Calculated properties

Crystal	Space group	System	Method	Remark	Result	experimental value
TiTaMnNi	F-43m	-1% biaxial strain in the (001) plane	HSE	-	computed bandgap energy 0.00 eV	-
TaNb2C3	#187	in the TaMo2C3 lattice	WC	-	near-Fermi-level density of states (DOS, window half-width ≈ 0.4 eV) 0.687 states/eV per atom	-
MgCdZnSe3	P1	-	MACE-MPA-0+D3(BJ) (machine-learned potential)	-	mean atomic volume 25.8 Å³/atom	-
ScCuSnS3	P21/m	-	GGA-PBEsol	without LO-TO splitting	highest optical phonon frequency at Γ 305 cm⁻¹	-
Cu5As	#65	in the Fe5As lattice	GGA-PBEsol	-	wavenumber of the lowest-lying optical phonon at the Brillouin zone centre (negative if imaginary) -41.28 cm⁻¹	-
Zn2Ge2P3As	#5	-	GGA-PBEsol	doubtful	ε(0) 14.7	-
LiK2BiCl6	#146	-	WC	-	mean atomic volume 27.7 Å³/atom	-
NaLi3Se2	#115	-	PBEsol on HSE06 bands + spin-orbit coupling	-	orientation-averaged electron mobility at 300 K 94.65 cm2/V·s; electron mobility in the ab plane at 300 K 94.21 cm2/V·s; electron mobility along the c axis at 300 K 95.52 cm2/V·s	-
Mg4HgS2Se3	#160	under +3.6% shear between [11-20] and [0001]	BEEF-vdW	-	computed E_g^dir 0.852 eV	-
Co2ZrGe2	#139	+1.6% (110) biaxial strain, out-of-plane dimension fixed	PET-OMat-S (machine-learned potential)	-	E_strain 8.302 meV/atom; mean in-plane stress σ_∥ (positive = tensile) 5.470 GPa	-
RbLiBr2	Immm	-0.75% uniaxial strain along [100]	r²SCAN	-	E_strain 0.132 meV/atom; uniaxial stress σ (positive in tension) -0.179 GPa	-
ScAlN2	P4/mmm	at 3 GPa	r²SCAN	-	mean atomic volume 9.9 Å³/atom	-
InAlN2	#156	at 5 GPa	HSE	-	computed bandgap energy 2.27 eV	Al0.5In0.5N (alloy, wurtzite, P63mc): optical gap = 2.56 eV (film, sputtered on sapphire, degenerate n-type 10^20-10^21 cm-3, Burstein-Moss shifted)
Sr2MnO3	Immm	+0.5% uniaxial strain along [010]	HSE	doubtful: the k-mesh, or the interpolation on it, may be too coarse	net magnetization 0.61 μ_B/atom	-
CdZn3Se4	Pm	-	PBEsol+D3(BJ)	-	ΔH_f -0.48 eV atom⁻¹	-
LiCaRuGa3	#160	+1.5% (0001) biaxial strain, out-of-plane dimension fixed	GGA-PBEsol	-	wavenumber of the lowest-lying optical phonon at the Brillouin zone centre (negative if imaginary) 105.3 cm⁻¹	-